Simulation summary

We ran PBEsol ΔSCF on r2SCAN+rVV10 geometries on an N atom (in a molecule with no bond to the surface; bonded to 2 C; accepting an H bond from O) of intact adsorbed 1,2,4-triazole on amorphous SiO2 with 4.1 OH per nm² (coverage 0.69 per nm²) (remark: its lab check passed, but had no case like this; one small patch, and a learned potential made the glass; the surface is metastable, as it has a lower form) and found that its N 1s binding energy (referenced to the vacuum level of the adsorbate-free surface, calibrated to one measured line) is 405.40 eV.
We ran PBEsol ΔSCF on r2SCAN+rVV10 geometries on an N atom (in C6H18HfN3; bonded to 2 C and Hf; one of 2 alike) of the adsorbed product of the step N-Hf(NEtMe)3* + NH3 → N-Hf(NH2)(NEtMe)2* + HNEtMe (earlier: Hf(NEtMe)4 binds at N-H and loses NEtMe as HNEtMe) on β-Si3N4(0001) with 6.0 NH2 and 6.0 NH per nm² (coverage 0.67 per nm²) (remark: its lab check passed, but had no case like this; the product may have lower forms) and found that its N 1s binding energy (referenced to the vacuum level of the adsorbate-free surface, calibrated to one measured line) is 401.30 eV and its XPS chemical shift of N 1s from the substrate component is 0.75 eV.